Task: estimate the GFN1-xTB (tight binding) result for GaPt7 [Fm-3m].
Answer: lowest q = 0 optical phonon frequency ν_opt (minus sign if imaginary) 67.47 cm^-1

Task: estimate the DFT (PBEsol) result for Al2 N1 P1 [P3m1] (-1% biaxial strain in the (0001) plane).
Answer: lowest q = 0 optical phonon frequency ν_opt (minus sign if imaginary) 145.4 cm^-1

Task: estimate the MACE-MPA-0 (machine-learned potential) result for ordered InP0.6Sb0.4 [Cm].
Answer: lowest q = 0 optical phonon frequency ν_opt (minus sign if imaginary) 43.86 cm^-1

Task: estimate the PET-OMat-S (machine-learned potential) result for ordered CdSe0.5Te0.5 [R3m] (-3% biaxial strain in the (0001) plane).
Answer: lowest q = 0 optical phonon frequency ν_opt (minus sign if imaginary) 29.16 cm^-1

Task: estimate the PET-MAD-S 1.6 (machine-learned potential) result for ZrTa2 intermetallic [I4/mmm] (-1.5% uniaxial strain along [001]).
Answer: lowest q = 0 optical phonon frequency ν_opt (minus sign if imaginary) 121.1 cm^-1

Q: What does PET-OMat-S (machine-learned potential) give for O2 Pb1 S1 Ti1 [P4/mmm] (at 5 GPa)?
A: The lowest q = 0 optical phonon frequency ν_opt (minus sign if imaginary) is -286.7 cm^-1.

Q: What does PET-OMat-S (machine-learned potential) give for Fe5Ni intermetallic [C2/m]?
A: The lowest q = 0 optical phonon frequency ν_opt (minus sign if imaginary) is 146.4 cm^-1.

Task: estimate the DFT-LDA result for NiAs-type SnCu [P63/mmc].
Answer: lowest q = 0 optical phonon frequency ν_opt (minus sign if imaginary) 129.7 cm^-1

Task: estimate the DFT (PBEsol) result for ordered Ga0.5Al0.5N [P3m1].
Answer: lowest q = 0 optical phonon frequency ν_opt (minus sign if imaginary) 181.2 cm^-1

Q: What does PET-OMat-S (machine-learned potential) give for NiCoB2 [Pmn21]?
A: The lowest q = 0 optical phonon frequency ν_opt (minus sign if imaginary) is 187.1 cm^-1.

Task: estimate the DFT (PBEsol) result for NiAl2 intermetallic [Fm-3m].
Answer: lowest q = 0 optical phonon frequency ν_opt (minus sign if imaginary) 278.9 cm^-1

Task: estimate the DFT (PBEsol) result for InAlSb2 [P-4m2] (at 2 GPa).
Answer: lowest q = 0 optical phonon frequency ν_opt (minus sign if imaginary) 39.89 cm^-1